DFT results

1. monoclinic HfO2 (space group P21/c), Al on Hf's site next to interstitial H: hybrid DFT (HSE06) (remark: the host may rearrange around Al_Hf(+1)) pairing energy (Fermi level at the host's own trapped hole's level, positive if bound) 0.04 eV
2. HfZrO4 (space group Pc), Sc_Hf-Sc_Hf complex, long-range-ordered alloy: hybrid DFT (HSE06) (remark: the host may rearrange around Sc_Hf–Sc_Hf(+1); the host may rearrange around Sc_Hf(+1)) pairing energy (Sc_Hf^0 + Sc_Hf^+ -> (Sc_Hf-Sc_Hf)^+, positive if bound) 1.11 eV
3. monoclinic ZrO2 (space group P21/c), F_i-C_O complex: hybrid DFT (HSE06) (remark: C_O–F_i(+2) can rearrange into a lower defect; C_O–F_i can rearrange into a lower defect; F_i can rearrange into a lower defect) pairing energy (C_O^3+ + F_i^- -> (C_O-F_i)^2+, positive if bound) 2.03 eV
4. alpha-quartz SiO2 (space group P3221), As on Si's site next to As on Si's site: DFT (r2SCAN) (remark: the host may rearrange around As_Si–As_Si(-2)) pairing energy (As_Si^- + As_Si^- -> (As_Si-As_Si)^2-, positive if bound) 0.50 eV